Relaxed structures from a DFT study of a Ga vacancy near the interface of pseudomorphic Al0.25Ga0.75N on GaN(0001)

They can include metastable forms and reference structures, such as a clean host or a free molecule. Learned potentials proposed many of the starting structures, and made any amorphous part.

A periodic cell (Al40Ga279N320, charge -3), relaxed in HSE06:
639
Lattice="12.7344 11.0283 0 -12.7344 11.0283 0 0 0 25.7721" pbc="T T T"
N -9.544 12.878 0.645
N 9.541 12.878 0.645
N -0.001 1.84 0.697
N -4.784 4.598 0.713
N -1.602 4.595 0.691
N 1.6 4.595 0.691
N 4.781 4.598 0.712
N -0.001 7.347 0.672
N -6.371 7.355 0.671
N -3.186 7.355 0.715
N 3.183 7.355 0.715
N 6.369 7.355 0.671
N -11.148 10.098 0.688
N -7.968 10.112 0.717
N -4.777 10.109 0.716
N -1.595 10.106 0.717
N 1.592 10.106 0.717
N 4.775 10.109 0.716
N 7.966 10.112 0.717
N 11.145 10.098 0.688
N -6.369 12.868 0.714
N -3.184 12.865 0.671
N -0.001 12.866 0.716
N 3.181 12.865 0.671
N 6.366 12.868 0.714
N -4.777 15.621 0.715
N -1.591 15.62 0.716
N 1.589 15.62 0.716
N 4.774 15.621 0.715
N -3.184 18.382 0.714
N -0.001 18.373 0.667
N 3.182 18.382 0.714
Ga -3.174 3.664 1.345
Ga 3.172 3.664 1.345
Ga -4.781 6.435 1.345
Ga 4.779 6.435 1.345
Ga -6.38 9.19 1.347
Ga -0.001 9.171 1.347
Ga 6.377 9.19 1.347
Ga -1.599 11.946 1.343
Ga 1.596 11.946 1.343
Ga -4.778 11.951 1.345
Ga 4.776 11.951 1.345
Ga -3.186 14.699 1.343
Ga 3.183 14.699 1.343
Ga -4.778 17.467 1.345
Ga -1.587 17.47 1.344
Ga 1.584 17.469 1.344
Ga 4.775 17.467 1.345
Ga -0.001 20.226 1.343
Ga -0.001 3.658 1.413
Ga -1.586 6.413 1.359
Ga 1.584 6.413 1.359
Ga -9.572 9.205 1.372
Ga -3.188 9.185 1.359
Ga 3.186 9.185 1.359
Ga 9.569 9.205 1.372
Ga -11.152 11.958 1.396
Ga -7.989 11.96 1.36
Ga 7.986 11.96 1.36
Ga 11.15 11.958 1.396
Ga -6.373 14.703 1.358
Ga -0.001 14.704 1.356
Ga 6.371 14.703 1.358
N -0.001 3.872 3.246
N -10.968 11.849 3.23
N 10.966 11.85 3.23
N -3.198 3.683 3.294
N 3.196 3.683 3.294
N -4.788 6.44 3.3
N 4.786 6.44 3.3
N -1.621 6.47 3.304
N 1.618 6.47 3.304
N -9.54 9.148 3.312
N 9.537 9.148 3.312
N -6.371 9.19 3.301
N -3.195 9.205 3.308
N -0.001 9.19 3.301
N 3.192 9.205 3.308
N 6.369 9.19 3.301
N -1.591 11.947 3.299
N 1.589 11.947 3.299
N -7.919 11.957 3.304
N -4.761 11.954 3.299
N 4.759 11.954 3.299
N 7.917 11.957 3.304
N -6.362 14.707 3.308
N -3.181 14.7 3.3
N -0.001 14.698 3.307
N 3.179 14.7 3.3
N 6.36 14.707 3.307
N -4.78 17.45 3.299
N 4.778 17.449 3.299
N -1.589 17.451 3.3
N 1.586 17.451 3.3
N -0.001 20.202 3.292
Ga -4.766 4.592 3.932
Ga -1.562 4.567 3.922
Ga 1.56 4.567 3.922
Ga 4.763 4.592 3.932
Ga -0.001 7.329 3.926
Ga -6.374 7.355 3.936
Ga -3.192 7.359 3.935
Ga 3.19 7.359 3.935
Ga 6.372 7.355 3.936
Ga -7.982 10.122 3.923
Ga -4.787 10.116 3.933
Ga -1.593 10.104 3.933
Ga 1.59 10.104 3.933
Ga 4.785 10.116 3.933
Ga 7.979 10.122 3.923
Ga -11.155 10.155 3.92
Ga 11.153 10.155 3.92
Ga -9.595 12.855 3.923
Ga -6.363 12.867 3.936
Ga -3.18 12.865 3.938
Ga -0.001 12.862 3.935
Ga 3.178 12.865 3.938
Ga 6.361 12.867 3.937
Ga 9.593 12.855 3.923
Ga -4.778 15.62 3.935
Ga -1.592 15.624 3.935
Ga 1.59 15.624 3.935
Ga 4.776 15.62 3.935
Ga -3.186 18.372 3.936
Ga -0.001 18.394 3.935
Ga 3.183 18.372 3.936
N -4.781 4.599 5.896
N -1.603 4.609 5.895
N 1.601 4.609 5.895
N 4.778 4.599 5.896
N -6.371 7.353 5.896
N -3.192 7.361 5.898
N -0.001 7.356 5.893
N 3.19 7.361 5.898
N 6.369 7.353 5.896
N -11.139 10.097 5.894
N -7.96 10.109 5.892
N -4.779 10.114 5.895
N -1.593 10.111 5.894
N 1.591 10.111 5.894
N 4.776 10.114 5.895
N 7.957 10.109 5.892
N 11.137 10.097 5.894
N -9.538 12.87 5.896
N -6.359 12.868 5.899
N -3.181 12.866 5.897
N -0.001 12.865 5.894
N 3.178 12.866 5.897
N 6.356 12.868 5.899
N 9.535 12.87 5.896
N -4.774 15.621 5.896
N -1.592 15.62 5.895
N 1.59 15.62 5.895
N 4.772 15.621 5.896
N -3.186 18.37 5.898
N -0.001 18.375 5.897
N 3.184 18.37 5.898
N -0.001 1.84 6.148
Ga -0.001 3.648 6.482
Ga -3.172 3.67 6.514
Ga 3.17 3.67 6.514
Ga -4.776 6.432 6.522
Ga -1.594 6.425 6.516
Ga 1.592 6.425 6.515
Ga 4.774 6.432 6.522
Ga -9.561 9.195 6.515
Ga -6.376 9.194 6.52
Ga -3.189 9.191 6.524
Ga -0.001 9.183 6.52
Ga 3.186 9.191 6.524
Ga 6.373 9.194 6.52
Ga 9.559 9.195 6.515
Ga -4.778 11.949 6.527
Ga -1.592 11.945 6.526
Ga 1.59 11.945 6.526
Ga 4.776 11.949 6.526
Ga -11.17 11.963 6.483
Ga -7.969 11.952 6.516
Ga 7.966 11.952 6.515
Ga 11.167 11.963 6.483
Ga -6.373 14.704 6.524
Ga -3.185 14.705 6.526
Ga -0.001 14.704 6.526
Ga 3.183 14.705 6.526
Ga 6.371 14.704 6.524
Ga -4.775 17.46 6.525
Ga -1.591 17.465 6.524
Ga 1.589 17.465 6.524
Ga 4.773 17.46 6.525
Ga -0.001 20.235 6.514
N -3.188 3.679 8.487
N -0.001 3.718 8.509
N 3.186 3.679 8.488
N -4.778 6.435 8.486
N -1.598 6.446 8.485
N 1.596 6.446 8.485
N 4.776 6.435 8.486
N -9.546 9.18 8.487
N -6.367 9.19 8.485
N -3.186 9.196 8.489
N -0.001 9.195 8.484
N 3.184 9.196 8.489
N 6.364 9.19 8.485
N 9.543 9.18 8.487
N -11.109 11.927 8.506
N -7.949 11.946 8.485
N -4.772 11.949 8.488
N -1.591 11.948 8.486
N 1.589 11.948 8.486
N 4.77 11.949 8.488
N 7.946 11.946 8.485
N 11.106 11.927 8.506
N -6.366 14.705 8.49
N -3.183 14.704 8.487
N -0.001 14.702 8.489
N 3.181 14.704 8.487
N 6.364 14.705 8.49
N -4.778 17.457 8.488
N -1.593 17.457 8.487
N 1.591 17.457 8.487
N 4.775 17.457 8.487
N -0.001 20.214 8.487
Ga -0.001 1.838 9.008
Ga -4.771 4.594 9.112
Ga -1.591 4.599 9.11
Ga 1.588 4.599 9.11
Ga 4.768 4.594 9.112
Ga -0.001 7.35 9.107
Ga -6.368 7.353 9.111
Ga -3.185 7.353 9.112
Ga 3.182 7.353 9.112
Ga 6.366 7.353 9.111
Ga -11.141 10.112 9.11
Ga -7.962 10.111 9.109
Ga -4.78 10.111 9.115
Ga -1.592 10.109 9.115
Ga 1.589 10.109 9.115
Ga 4.777 10.111 9.115
Ga 7.96 10.111 9.109
Ga 11.139 10.112 9.11
Ga -9.552 12.863 9.107
Ga -6.369 12.865 9.113
Ga -3.184 12.866 9.115
Ga -0.001 12.865 9.118
Ga 3.181 12.866 9.115
Ga 6.367 12.865 9.114
Ga 9.55 12.863 9.108
Ga -4.777 15.623 9.116
Ga -1.594 15.625 9.117
Ga 1.592 15.625 9.117
Ga 4.775 15.623 9.116
Ga -3.186 18.379 9.113
Ga -0.001 18.386 9.11
Ga 3.183 18.379 9.113
N -0.001 1.836 11.041
N -4.778 4.599 11.078
N -1.602 4.603 11.082
N 1.6 4.603 11.082
N 4.776 4.599 11.078
N -6.369 7.353 11.073
N -3.187 7.353 11.078
N -0.001 7.355 11.071
N 3.184 7.353 11.078
N 6.367 7.353 11.073
N -11.145 10.102 11.082
N -7.957 10.11 11.077
N -4.779 10.112 11.079
N -1.591 10.112 11.078
N 1.588 10.112 11.078
N 4.777 10.112 11.079
N 7.954 10.11 11.077
N 11.143 10.102 11.082
N -9.544 12.87 11.077
N -6.365 12.864 11.079
N -3.183 12.866 11.074
N -0.001 12.863 11.079
N 3.181 12.866 11.074
N 6.363 12.864 11.079
N 9.541 12.87 11.077
N -4.773 15.624 11.079
N -1.595 15.622 11.079
N 1.593 15.622 11.079
N 4.77 15.624 11.079
N -3.185 18.374 11.078
N -0.001 18.375 11.073
N 3.183 18.374 11.078
Ga -3.185 3.675 11.706
Ga -0.001 3.667 11.669
Ga 3.183 3.675 11.706
Ga -4.779 6.435 11.708
Ga -1.591 6.434 11.707
Ga 1.589 6.434 11.707
Ga 4.776 6.435 11.708
Ga -9.553 9.191 11.696
Ga -6.37 9.189 11.708
Ga -3.186 9.191 11.698
Ga -0.001 9.187 11.709
Ga 3.183 9.191 11.698
Ga 6.368 9.189 11.708
Ga 9.551 9.191 11.696
Ga -7.963 11.949 11.707
Ga -4.775 11.949 11.71
Ga -1.595 11.948 11.712
Ga 1.592 11.948 11.712
Ga 4.773 11.949 11.71
Ga 7.961 11.949 11.707
Ga -11.151 11.954 11.681
Ga 11.148 11.954 11.681
Ga -6.369 14.704 11.697
Ga -3.185 14.702 11.711
Ga -0.001 14.704 11.7
Ga 3.182 14.702 11.711
Ga 6.367 14.704 11.697
Ga -4.778 17.463 11.709
Ga -1.591 17.463 11.709
Ga 1.589 17.463 11.709
Ga 4.776 17.463 11.709
Ga -0.001 20.216 11.706
N -0.001 3.677 13.636
N -9.55 9.188 13.65
N 9.547 9.188 13.65
N -3.187 3.643 13.674
N 3.185 3.643 13.674
N -4.807 6.452 13.674
N -1.563 6.454 13.674
N 1.56 6.454 13.674
N 4.804 6.452 13.674
N -6.367 9.155 13.674
N -3.185 9.192 13.651
N -0.001 9.158 13.675
N 3.182 9.192 13.651
N 6.365 9.155 13.674
N -11.114 11.965 13.661
N -7.987 11.963 13.674
N -4.745 11.965 13.675
N -1.623 11.965 13.676
N 1.62 11.965 13.676
N 4.743 11.965 13.675
N 7.985 11.964 13.674
N 11.111 11.965 13.661
N -6.367 14.704 13.651
N -3.184 14.669 13.676
N -0.001 14.704 13.652
N 3.182 14.669 13.676
N 6.365 14.704 13.651
N -4.807 17.478 13.675
N -1.563 17.477 13.675
N 1.561 17.477 13.675
N 4.805 17.478 13.674
N -0.001 20.181 13.674
Ga -0.001 1.84 14.27
Ga -4.777 4.594 14.285
Ga -1.589 4.593 14.276
Ga 1.586 4.593 14.276
Ga 4.775 4.594 14.285
Al -6.368 7.352 14.273
Ga -3.185 7.354 14.286
Al -0.001 7.353 14.272
Ga 3.182 7.354 14.286
Al 6.366 7.352 14.273
Ga -11.143 10.112 14.276
Ga -7.962 10.108 14.285
Ga -4.775 10.108 14.287
Ga -1.595 10.108 14.288
Ga 1.592 10.108 14.288
Ga 4.773 10.108 14.287
Ga 7.959 10.108 14.285
Ga 11.14 10.112 14.276
Al -9.554 12.865 14.263
Ga -6.369 12.868 14.286
Al -3.185 12.866 14.276
Ga -0.001 12.868 14.29
Al 3.182 12.866 14.276
Ga 6.366 12.868 14.286
Al 9.552 12.865 14.263
Ga -4.779 15.623 14.287
Ga -1.592 15.623 14.289
Ga 1.589 15.623 14.289
Ga 4.776 15.623 14.287
Ga -3.185 18.383 14.286
Al -0.001 18.381 14.272
Ga 3.182 18.383 14.286
N -0.001 1.874 16.233
N -4.808 4.579 16.244
N -1.563 4.579 16.238
N 1.56 4.579 16.238
N 4.806 4.578 16.244
N -6.369 7.352 16.169
N -3.186 7.388 16.244
N -0.001 7.354 16.168
N 3.183 7.388 16.244
N 6.366 7.352 16.169
N -11.113 10.091 16.238
N -7.99 10.091 16.243
N -4.746 10.092 16.245
N -1.623 10.092 16.247
N 1.621 10.092 16.247
N 4.744 10.092 16.245
N 7.987 10.091 16.243
N 11.11 10.091 16.238
N -9.551 12.866 16.162
N -6.367 12.902 16.244
N -3.184 12.866 16.172
N -0.001 12.901 16.248
N 3.182 12.866 16.172
N 6.365 12.902 16.244
N 9.549 12.866 16.162
N -4.806 15.606 16.246
N -1.562 15.605 16.247
N 1.56 15.605 16.247
N 4.804 15.606 16.246
N -3.185 18.414 16.244
N -0.001 18.378 16.169
N 3.182 18.414 16.244
Ga -3.184 3.668 16.841
Al -0.001 3.676 16.834
Ga 3.181 3.668 16.841
Ga -4.784 6.437 16.847
Ga -1.586 6.436 16.844
Ga 1.583 6.436 16.844
Ga 4.781 6.437 16.847
Al -9.553 9.191 16.839
Ga -6.369 9.182 16.848
Al -3.185 9.19 16.845
Ga -0.001 9.182 16.849
Al 3.183 9.19 16.845
Ga 6.366 9.182 16.848
Al 9.55 9.191 16.839
Ga -11.138 11.952 16.838
Ga -7.969 11.952 16.844
Ga -4.77 11.951 16.849
Ga 4.768 11.951 16.849
Ga 7.966 11.952 16.844
Ga 11.135 11.952 16.838
Al -6.368 14.704 16.843
Al -0.001 14.704 16.846
Al 6.366 14.704 16.843
Ga -4.784 17.466 16.848
Ga -1.586 17.466 16.848
Ga 1.583 17.466 16.848
Ga 4.781 17.466 16.848
Ga -0.001 20.212 16.841
Ga -1.6 11.951 16.851
Ga 1.598 11.951 16.851
Ga -3.185 14.696 16.85
Ga 3.183 14.696 16.85
N -0.001 3.677 18.725
N -9.551 9.189 18.73
N -3.185 9.191 18.736
N 3.182 9.191 18.736
N 9.549 9.189 18.73
N -6.367 14.704 18.734
N -0.001 14.704 18.738
N 6.365 14.704 18.734
N -3.186 3.639 18.797
N 3.183 3.639 18.797
N -4.81 6.453 18.802
N -1.561 6.453 18.799
N 1.558 6.453 18.799
N 4.807 6.453 18.802
N -6.368 9.152 18.803
N -0.001 9.154 18.805
N 6.365 9.152 18.803
N -11.111 11.966 18.793
N -7.992 11.966 18.799
N -4.744 11.966 18.805
N -1.625 11.966 18.807
N 1.623 11.966 18.807
N 4.741 11.966 18.805
N 7.989 11.966 18.799
N 11.108 11.966 18.793
N -3.185 14.666 18.806
N 3.182 14.666 18.806
N -4.809 17.48 18.804
N -1.561 17.479 18.803
N 1.558 17.479 18.803
N 4.807 17.48 18.804
N -0.001 20.18 18.797
Ga -0.001 1.846 19.402
Ga -4.783 4.591 19.409
Ga -1.585 4.59 19.405
Ga 1.583 4.59 19.405
Ga 4.78 4.591 19.409
Al -6.368 7.352 19.411
Ga -3.185 7.359 19.411
Al -0.001 7.351 19.408
Ga 3.182 7.359 19.411
Al 6.366 7.352 19.411
Ga -11.137 10.106 19.405
Ga -7.968 10.105 19.409
Ga -4.77 10.105 19.414
Ga -1.6 10.104 19.414
Ga 1.597 10.104 19.414
Ga 4.768 10.105 19.414
Ga 7.965 10.106 19.409
Ga 11.135 10.106 19.405
Al -9.553 12.866 19.403
Ga -6.37 12.874 19.411
Al -3.185 12.866 19.413
Ga -0.001 12.874 19.415
Al 3.183 12.866 19.413
Ga 6.367 12.874 19.411
Al 9.55 12.866 19.403
Ga -4.784 15.62 19.413
Ga -1.587 15.62 19.414
Ga 1.584 15.62 19.414
Ga 4.782 15.62 19.413
Ga -3.185 18.389 19.411
Al -0.001 18.381 19.407
Ga 3.182 18.389 19.411
N -6.369 7.353 21.297
N -0.001 7.353 21.293
N 6.367 7.353 21.297
N -9.551 12.866 21.286
N -3.185 12.866 21.3
N 3.182 12.866 21.3
N 9.549 12.866 21.286
N -0.001 18.378 21.291
N -0.001 1.876 21.351
N -4.811 4.578 21.361
N -1.561 4.577 21.356
N 1.558 4.577 21.356
N 4.808 4.578 21.361
N -3.186 7.39 21.364
N 3.183 7.39 21.364
N -11.111 10.09 21.355
N -7.992 10.09 21.361
N -4.745 10.09 21.368
N -1.626 10.09 21.369
N 1.623 10.09 21.369
N 4.742 10.09 21.368
N 7.99 10.09 21.361
N 11.108 10.09 21.355
N -6.368 12.904 21.364
N -0.001 12.903 21.37
N 6.365 12.904 21.364
N -4.808 15.605 21.367
N -1.561 15.604 21.368
N 1.558 15.604 21.368
N 4.806 15.605 21.367
N -3.185 18.417 21.364
N 3.182 18.417 21.364
Ga -3.184 3.667 21.97
Al -0.001 3.674 21.971
Ga 3.181 3.667 21.97
Ga -4.784 6.437 21.978
Ga -1.585 6.435 21.975
Ga 1.582 6.435 21.975
Ga 4.782 6.437 21.978
Al -9.553 9.192 21.974
Ga -6.371 9.182 21.979
Al -3.186 9.188 21.979
Ga -0.001 9.177 21.98
Al 3.184 9.188 21.979
Ga 6.369 9.182 21.979
Al 9.551 9.192 21.974
Ga -11.138 11.953 21.971
Ga -7.971 11.952 21.974
Ga -4.771 11.952 21.979
Ga -1.602 11.95 21.979
Ga 1.599 11.95 21.979
Ga 4.769 11.952 21.979
Ga 7.968 11.952 21.974
Ga 11.136 11.953 21.971
Al -6.37 14.704 21.977
Ga -3.186 14.696 21.979
Al -0.001 14.705 21.979
Ga 3.183 14.696 21.979
Al 6.368 14.704 21.977
Ga -4.784 17.467 21.978
Ga -1.585 17.468 21.977
Ga 1.582 17.468 21.977
Ga 4.781 17.467 21.978
Ga -0.001 20.211 21.97
N -0.001 3.676 23.849
N -3.188 3.638 23.912
N 3.185 3.638 23.912
N -4.812 6.454 23.927
N -1.559 6.455 23.921
N 1.556 6.455 23.921
N 4.809 6.454 23.927
N -0.001 9.149 23.931
N -9.55 9.189 23.858
N -6.371 9.151 23.93
N -3.186 9.19 23.868
N 3.184 9.19 23.868
N 6.368 9.151 23.93
N 9.548 9.189 23.858
N -11.109 11.967 23.91
N -7.994 11.966 23.92
N -4.743 11.967 23.93
N -1.628 11.966 23.931
N 1.625 11.966 23.931
N 4.741 11.967 23.93
N 7.991 11.966 23.92
N 11.107 11.967 23.91
N -6.368 14.704 23.865
N -3.185 14.664 23.93
N -0.001 14.704 23.868
N 3.182 14.664 23.93
N 6.366 14.704 23.865
N -4.81 17.481 23.929
N -1.559 17.48 23.927
N 1.556 17.48 23.927
N 4.808 17.481 23.929
N -0.001 20.175 23.91
Ga -4.776 4.59 24.541
Ga -1.586 4.586 24.54
Ga 1.583 4.586 24.54
Ga 4.773 4.59 24.541
Al -6.369 7.353 24.549
Ga -3.182 7.352 24.543
Ga 3.179 7.352 24.543
Al 6.366 7.353 24.549
Ga -11.143 10.111 24.537
Ga -7.972 10.11 24.545
Ga -4.775 10.105 24.541
Ga -1.598 10.102 24.541
Ga 1.596 10.102 24.541
Ga 4.772 10.106 24.541
Ga 7.97 10.11 24.545
Ga 11.141 10.111 24.537
Al -9.557 12.868 24.544
Ga -6.375 12.871 24.542
Al -3.187 12.865 24.548
Ga -0.001 12.871 24.539
Al 3.184 12.865 24.548
Ga 6.373 12.871 24.543
Al 9.554 12.868 24.544
Ga -4.784 15.621 24.54
Ga -1.589 15.623 24.54
Ga 1.587 15.623 24.54
Ga 4.782 15.621 24.54
Ga -3.183 18.392 24.542
Al -0.001 18.386 24.547
Ga 3.181 18.392 24.542
Ga -0.001 1.844 24.552
Al -0.001 7.344 24.552
